crystal; space group; case; theory; remark; result
Pb2ZrTiO6; I4mm, no. 107; Ta_Zr center, 1 of 4 replaced; r²SCAN; doubtful: the moment doesn't fit the electron count, so bands are partly filled on this k-mesh; "net spin moment of the cell 0.734 μB; largest spin moment on one atom 0.286 μB"
Na2CO3; C2/m, no. 12; B_C center, dopant: B, 12.5%; PBE; -; "net spin moment of the cell 0.994 μB; largest spin moment on one atom 0.279 μB"
Al7P2As5; R3m, no. 160; Sn_As center (site 4 of 5), 1 of 15 replaced; PBEsol; doubtful: the moment doesn't fit the electron count, so bands are partly filled on this k-mesh; "net spin moment of the cell 0.555 μB; largest spin moment on one atom 0.173 μB"
MnSe; C2/m, no. 12; Sb_Se center, +2% (11-20) epitaxial strain, dopant fraction 1/18; r²SCAN; doubtful; "net spin moment of the cell 0.030 μB; largest spin moment on one atom 4.305 μB"
BaS2; C2/c, no. 15; V_Ba⁰ center, 24 atoms per supercell; r²SCAN; -; "net spin moment of the cell 2 μB; largest spin moment on one atom 0.108 μB"
ZrTi3O8; C222; Ta substituting for Ti (site 1 of 2), 1 in 9; PBE; doubtful; "net spin moment of the cell 0.335 μB; largest spin moment on one atom 0.071 μB"
LaYAl2O6; R32, no. 155; V_Al⁰ center, 40 atoms per supercell; PBEsol; -; "net spin moment of the cell 3 μB; largest spin moment on one atom 0.347 μB"
Mg3CdZn2O6; P3m1; Ni substituting for Zn (site 1 of 2), 1 in 6; PBE; doubtful: the moment doesn't fit the electron count, so bands are partly filled on this k-mesh; "net spin moment of the cell 2.125 μB; largest spin moment on one atom 1.655 μB"
Sn2GeSSe5; -; In_Sn center (next to 2 S and 4 Se) in a sheet, dopant: In, 16.7%; HSE06; doubtful; net spin moment of the cell 1 μB
BiSb3Te6; Cm; Si substituting for Sb (site 3 of 3), 1 in 9; r2SCAN+rVV10; doubtful; "net spin moment of the cell 0.254 μB; largest spin moment on one atom 0.023 μB"
GaAl2PAs2; Imm2, no. 44; V_Ga⁰ center, 30 atoms per supercell; PBE; doubtful: the moment doesn't fit the electron count, so bands are partly filled on this k-mesh; "net spin moment of the cell 1.365 μB; largest spin moment on one atom 0.182 μB"
Ge3Si3N8; P-6; O substituting for N (next to 3 Si), 1 in 16; PBE; doubtful; "net spin moment of the cell 0.496 μB; largest spin moment on one atom 0.017 μB"